## NiRu2Pt2 (space group I4/mmm)
DFT (r2SCAN) results
Ru–Ru nearest-neighbor distance: 2.58 angstrom
dNN(Ni–Pt): 2.62 angstrom

## Rb2Zn2Si8O19 (space group C2)
DFT (r2SCAN) results
dNN(Si–O): 1.59 angstrom
dNN(Zn–O): 1.90 angstrom
dNN(Rb–O): 2.93 angstrom

## Y2Sn3 (space group P-1)
DFT (r2SCAN) results
Sn–Sn nearest-neighbor distance: 2.90 angstrom
dNN(Y–Sn): 3.03 angstrom

## SrCoRuAs2 (space group I-4m2)
DFT (r2SCAN) results
dNN(Co–As): 2.37 angstrom
dNN(Ru–As): 2.37 angstrom
dNN(Sr–As): 3.30 angstrom

## ScHfFeCo (space group F-43m)
DFT (r2SCAN) results
dNN(Hf–Fe): 2.71 angstrom
dNN(Sc–Co): 2.71 angstrom
dNN(Sc–Fe): 2.71 angstrom

## CoIrGaAl (space group P4mm)
DFT (r2SCAN) results
dNN(Co–Ga): 2.47 angstrom
dNN(Co–Al): 2.50 angstrom
dNN(Ir–Al): 2.58 angstrom

## Y3CuSn3 (space group C2/m)
DFT (r2SCAN) results
dNN(Cu–Sn): 2.61 angstrom
Sn–Sn nearest-neighbor distance: 2.98 angstrom
dNN(Y–Sn): 3.04 angstrom

## Ti2AgZn (space group P4/mmm)
DFT (r2SCAN) results
dNN(Ti–Zn): 2.77 angstrom
Ag–Ag nearest-neighbor distance: 2.84 angstrom

## Sb3SeCl7 (space group Cm)
r2SCAN+rVV10 results
dNN(Sb–Cl): 2.40 angstrom
dNN(Sb–Se): 2.64 angstrom

## K5AgI6 (space group C2/m)
r2SCAN+rVV10 results
dNN(Ag–I): 3.15 angstrom
dNN(K–I): 3.42 angstrom

## TaNb2Mn9 (space group R-3m)
DFT (r2SCAN) results
Mn–Mn nearest-neighbor distance: 2.41 angstrom
dNN(Nb–Mn): 2.82 angstrom
dNN(Ta–Mn): 2.87 angstrom

## NiRu3As6P2 (space group P2/m)
DFT (r2SCAN) results
dNN(Ru–P): 2.37 angstrom
dNN(Ni–As): 2.38 angstrom
dNN(As–P): 2.40 angstrom
As–As nearest-neighbor distance: 2.42 angstrom